At the GAM level, Cd2SiTe4 (space group I-42m) shows a m_h* (harmonic average over directions) of 0.564 m0, a Hill shear modulus of 11.06 GPa, a Young's modulus (Voigt–Reuss–Hill average) of 28.24 GPa, a C11 of 32.40 GPa and a C12 of 11.61 GPa.
According to rVV10, monoclinic MgSbO2F (space group P2_1/m) has a m_h* (harmonic average over directions) of 1.778 m0, a Hill shear modulus of 32.38 GPa, a Young's modulus (Voigt–Reuss–Hill average) of 82.49 GPa and a ν_H of 0.274.